Calculated properties

Q: What does r²SCAN+U give for the (130) kagome-staircase Ni₃V₂O₈ surface?
A: The surface energy γ is 1.14 J m-2.

Q: What does r2SCAN give for the (001) surface of V2Ru3In (P4/mmm)?
A: The surface energy γ is 1.55 J m-2.

Q: What does r2SCAN give for the (001) Zr₂Ag surface (No. 139)?
A: The surface energy γ is 1.37 J m-2.

Q: What does r2SCAN give for the (211) surface of CoPd3 (Pm-3m)?
A: The surface energy γ is 1.72 J m-2.

Task: estimate the r2SCAN result for the (001) PrScGe surface (No. 139).
Answer: surface energy γ 0.72 J m-2

Task: estimate the r2SCAN result for the (310) Nd₄Cu₂O₇ surface (No. 12).
Answer: surface energy γ 0.93 J m-2

Q: What does r2SCAN give for the (101) surface of Ta4Ga2N (Pbam)?
A: The surface energy γ is 2.39 J m-2.

Q: What does r2SCAN give for the (010) surface of Sr2GeO4 (Pna21)?
A: The surface energy γ is 0.95 J m-2.

Task: estimate the r2SCAN result for the (001) CaMg₃Zn₁₂Te₁₆ surface (No. 119).
Answer: surface energy γ 0.39 J m-2

Task: estimate the r2SCAN result for the (001) La₃Co₂Al₃ surface (No. 63).
Answer: surface energy γ 0.85 J m-2

Task: estimate the r2SCAN result for the (201̄) YHg₈Cd₇O₁₆ surface (No. 12).
Answer: surface energy γ 0.47 J m-2

Q: What does r2SCAN give for the (100) ordered Cd₀.₅Zn₀.₅Se surface (No. 115)?
A: The surface energy γ is 0.38 J m-2.